CdCs2FeGe6N6 (Fm-3m) | PBE | mh* (harmonic average over directions): 0.942 m_e
Ba3MgOP2 (P4/mmm) | PBE | mh* (harmonic average over directions): 0.380 m_e
ClCu2Li2N (Immm), +1% biaxial strain in the (010) plane | PBEsol (remark: doubtful) | mh* (harmonic average over directions): 1.449 m_e
N3Sc2Y (Cmcm), -2.25% uniaxial strain along [010], other dimensions held | r²SCAN | mh* (harmonic average over directions): 0.359 m_e | ΔE vs. the undeformed cell: 5.013 meV/atom | axial stress under uniaxial loading (tensile positive): -4.917 GPa
KLiCu2Te2 (P-3m1) | PBEsol | mh* (harmonic average over directions): 0.246 m_e
AlCu2InO4 (C2/m), -1% biaxial strain in the (001) plane | r²SCAN (remark: doubtful) | mh* (harmonic average over directions): 2.985 m_e
Cd2F6KRb (Fm-3m) | PBEsol (remark: doubtful) | mh* (harmonic average over directions): 0.920 m_e
α-Li3N, +1% biaxial strain in the (0001) plane, other dimensions held | AM05 | mh* (harmonic average over directions): 1.367 m_e | ΔE vs. the undeformed cell: 1.067 meV/atom | mean in-plane normal stress in the tension-positive convention: 1.450 GPa
Cd2HgS6Zn3 (P3m1) | r²SCAN | mh* (harmonic average over directions): 0.483 m_e
HfO9Sn2Sr3 (P4/mmm) | PBE | mh* (harmonic average over directions): 1.670 m_e
H2O5SZn (P-1), -3.6% biaxial strain in the (100) plane, other dimensions held | PBEsol | mh* (harmonic average over directions): 1.973 m_e | ΔE vs. the undeformed cell: 16.87 meV/atom | mean in-plane normal stress in the tension-positive convention: -7.666 GPa
NbO6Rb2V (Fm-3m) | PBEsol (remark: doubtful) | mh* (harmonic average over directions): 1.387 m_e
ordered ZrS1.5Se0.5, sheet, +1.6% biaxial strain in its plane | LDA+SOC (remark: doubtful) | mh* (harmonic average over directions): 1.443 m_e
GeI3Tl (R3m), -0.8% uniaxial strain along [0001] | r²SCAN | mh* (harmonic average over directions): 0.179 m_e | ΔE vs. the undeformed cell: 0.134 meV/atom | axial stress under uniaxial loading (tensile positive): -0.064 GPa
BrClInTl (P4mm), +2% uniaxial strain along [001], other dimensions held | LDA | mh* (harmonic average over directions): 0.251 m_e | ΔE vs. the undeformed cell: 1.606 meV/atom | axial stress under uniaxial loading (tensile positive): 0.943 GPa
Ba2O6SnTi (P4/mmm), +1% biaxial strain in the (110) plane, other dimensions held | PBEsol (remark: doubtful) | mh* (harmonic average over directions): 1.155 m_e
beta-Br4Ge | LDA (remark: doubtful) | mh* (harmonic average over directions): 3.238 m_e
Nb2O10TaV (Pm), +0.75% uniaxial strain along [100] | r2SCAN+D3(BJ) (remark: doubtful) | mh* (harmonic average over directions): 2.074 m_e
Ge2SbScTe5 (P3m1), -1.5% biaxial strain in the (0001) plane | LDA | mh* (harmonic average over directions): 0.143 m_e
CdMgSe2Te2Zn2 (Cmm2) | PBE | mh* (harmonic average over directions): 0.233 m_e
GeSi3O8 (C2), +2% biaxial strain in the (001) plane, other dimensions held | r²SCAN | mh* (harmonic average over directions): 2.335 m_e
ordered Sn0.2Ge0.1Si0.7 (Cm), -1% biaxial strain in the (010) plane | GLLB-SC | mh* (harmonic average over directions): 0.178 m_e
alpha-N4Si3, +0.8% biaxial strain in the (0001) plane | GFN1-xTB (tight binding) | mh* (harmonic average over directions): 2.513 m_e | ΔE vs. the undeformed cell: 1.591 meV/atom | mean in-plane normal stress in the tension-positive convention: 2.804 GPa
AlAsClCu (R3m), +1.2% biaxial strain in the (0001) plane | PBEsol+U | mh* (harmonic average over directions): 0.292 m_e | ΔE vs. the undeformed cell: 2.172 meV/atom | mean in-plane normal stress in the tension-positive convention: 1.399 GPa